## Pb2Cl3F (C2/m)
r²SCAN+rVV10 results
Pb 6s PDOS per atom integrated over occupied states: 2.0
barycentre of the filled part of the Pb 6s band referenced to the valence band edge Ev: -5.57 eV
Pb 6p PDOS per atom integrated over occupied states: 0.9
barycentre of the filled part of the Pb 6p band referenced to the valence band edge Ev: -2.73 eV
Cl 3p PDOS per atom integrated over occupied states: 5.4
barycentre of the filled part of the Cl 3p band referenced to the valence band edge Ev: -1.63 eV